{"formula": "orthorhombic La₂PtNi₄Sb₃", "sg": "C222, #21", "case": "Sn incorporated on the Sb sublattice (Sn_Sb) (5-fold site), 1 in 9", "xc": "r2SCAN+rVV10", "energy of substitution [eV]": 0.60}